orthorhombic Sc2VAsO8 [#38], (001) biaxial strain, ε = +2.25% | rSCAN | median energy of optical excitations 7.625 eV
rhombohedral RaPtCl6 [#166], (0001) biaxial strain, ε = +1.5% | LDA | median energy of optical excitations 6.019 eV
NaGaTe2 [P-4m2], on the lattice of AgGaTe2 | GGA-PBEsol | median energy of optical excitations 4.119 eV
tetragonal Pb2ZnGe2O7 [#113], at 6 GPa | r²SCAN | median energy of optical excitations 7.967 eV